Calculated properties

| Crystal | Symmetry | Case | Functional | Remark | Result |
|---|---|---|---|---|---|
| monoclinic InGa$_{3}$Al$_{2}$P$_{6}$ | C2, #5 | (100) surface plane, thickness t = 17.6 Å | WC | doubtful: it includes the strain energy of another functional's geometry | γ$_{surf}$ 0.93 J m-2 |
| orthorhombic BaDy$_{2}$NiO$_{5}$ | Immm, #71 | (100) surface plane, thickness t = 7.5 Å | PBEsol | - | work function φ 3.00 eV |
| La2HfO5 | Cmcm | neutral H interstitial, 48-atom cell | r2SCAN0 | - | calculated widest band gap in the vicinity of the Fermi level 4.191 eV; calculated energy gap between occupied and unoccupied states 1.464 eV; net magnetic moment of the simulation cell (spin only) 1 μ_B; maximum site-projected spin moment 0.065 μ_B |
| trigonal CrWCN | P3m1, #156 | oxygen atom occupying a nitrogen lattice site (O$_{N}$), on 1 of 9 sublattice sites | r2SCAN | doubtful: the cells may be in different spin or electronic states, so their differences needn't come from the stated change | average DOS within approximately ±0.4 eV of the Fermi level 0.284 states/eV per atom; net magnetic moment of the simulation cell (spin only) 0.829 μ_B |
| triclinic Hf$_{4}$Mn$_{2}$Fe$_{3}$Co$_{3}$ | P$\bar{1}$, #2 | - | r2SCAN | doubtful | ΔH$_{mix}$ relative to Hf$_{2}$MnCo$_{3}$ (R$\bar{3}$m) and Hf$_{2}$MnFe$_{3}$ (R$\bar{3}$m) -21.92 meV per atom |
| Mg2Cd3SSe4 | Cm | neutral Se vacancy (site 2 of 4), 30-atom cell | r2SCAN | - | mean outward NN displacement Δr around the defect -0.372 Å; maximum displacement of a host atom from its unrelaxed position 0.678 Å |
| tetragonal Rh$_{3}$CoGa$_{4}$ | P4/mmm, #123 | (110) surface plane, thickness t = 8.4 Å | PBEsol | - | γ$_{surf}$ 1.53 J m-2 |
| monoclinic Ba$_{2}$SiSe$_{2}$S$_{2}$ | P2$_{1}$/m, #11 | - | HSE06 | - | calculated energy gap 3.50 eV |
| trigonal RbAg$_{3}$CdC$_{6}$N$_{6}$ | P312, #149 | neutral missing nitrogen atom (v$_{N}$), simulation box of 34 atoms | DD-RSH-CAM | doubtful | calculated widest band gap in the vicinity of the Fermi level 3.659 eV |
| tetragonal Ti$_{2}$CrZn | P4/mmm, #123 | (110) surface plane, thickness t = 8.7 Å | PBEsol | - | average DOS within approximately ±0.2 eV of the Fermi level 1.302 states/eV per atom |
| tetragonal TaO$_{2}$ | I4$_{1}$/a, #88 | - | PBEsol | - | mean atomic volume 11.5 A^3/atom |
| cubic Ag$_{3}$AsO$_{4}$ | P$\bar{4}$3n, #218 | - | PBEsol | - | average DOS within approximately ±0.4 eV of the Fermi level 0.313 states/eV per atom |
| cubic HfTaAl$_{4}$ | F$\bar{4}$3m, #216 | titanium atom occupying a hafnium lattice site (Ti$_{Hf}$), on 1 of 4 sublattice sites | r2SCAN | - | reflectance at 589 nm 53.86 %; 589 nm refractive index 4.014; extinction coefficient at 589 nm 3.108; 193 nm refractive index 1.465; extinction coefficient at 193 nm 2.646 |
| tetragonal CaZn$_{3}$In$_{4}$N$_{4}$ | I4mm, #107 | - | AM05 | doubtful | average DOS within approximately ±0.4 eV of the Fermi level 0.415 states/eV per atom |
| tetragonal Ir$_{3}$Co$_{4}$Pt | P4mm, #99 | (110) surface plane, thickness t = 7.5 Å | PBEsol | - | average DOS within approximately ±0.2 eV of the Fermi level 1.473 states/eV per atom; spin polarisation in the vicinity of the Fermi level -18.49 %; maximum site-projected spin moment 1.840 μ_B |
| Pd2AuAg2In2 | C2/m | (100) surface, 13.7 Å film | optPBE-vdW | - | work function φ 4.36 eV |
| RbKS | Pnma | Se substituting for S, 1 in 8 | HSE06 | - | unit cell dimension a 8.338 Å; b-axis lattice constant 5.023 Å; unit-cell parameter c 9.550 Å; ⟨d$_{NN}$⟩ (dopant site, 9-fold coordination) 3.439 Å; atomic volume change ΔΩ/Ω$_{0}$ 1.418 % |
| trigonal CaScPt$_{2}$Ga$_{2}$ | P$\bar{3}$m1, #164 | (11$\bar{2}$0) surface plane, thickness t = 8.7 Å | HSE06 | - | calculated energy gap 0.00 eV |
| triclinic ZnAs$_{2}$F$_{12}$ | P$\bar{1}$, #2 | - | rVV10 | - | lowest Γ-point phonon frequency excluding acoustic modes (imaginary reported as negative) 71.55 cm^-1 |
| TaNb2Mo3 | Cmmm | (010) surface, 9.2 Å film | r2SCAN+rVV10 | - | calculated energy gap 0.00 eV |
| monoclinic RuPd$_{3}$Si$_{3}$Ge | Pm, #6 | - | r2SCAN | - | theoretical density 8.152 g/cm^3; mean nearest-neighbour distance 2.430 Å; unit cell dimension a 5.698 Å; b-axis lattice constant 3.237 Å; unit-cell parameter c 6.375 Å; conventional unit-cell parameter β 90.06 deg |
| monoclinic Ga$_{5}$AlAs$_{5}$Sb | Pm, #6 | neutral aluminum-on-gallium antisite (Al$_{Ga}$) (site 1 of 5), 24-atom simulation cell, with respect to the elemental phases | SevenNet-0 (machine-learned potential) | - | defect formation energy -0.29 eV |
| orthorhombic BaAg$_{2}$Te$_{2}$ | Pnma, #62 | bismuth atom occupying a tellurium lattice site (Bi$_{Te}$) (site 2 of 2), on 1 of 16 sublattice sites | HSE06 | - | calculated widest band gap in the vicinity of the Fermi level 1.077 eV; calculated energy gap between occupied and unoccupied states 0.000 eV |
| monoclinic Eu$_{2}$SO$_{6}$ | C2/c, #15 | neutral missing oxygen atom (v$_{O}$) (site 3 of 3), simulation box of 36 atoms | HSE06 | - | average DOS within approximately ±0.4 eV of the Fermi level 0.240 states/eV per atom; spin polarisation in the vicinity of the Fermi level 100 %; net magnetic moment of the simulation cell (spin only) 50 μ_B; maximum site-projected spin moment 6.275 μ_B |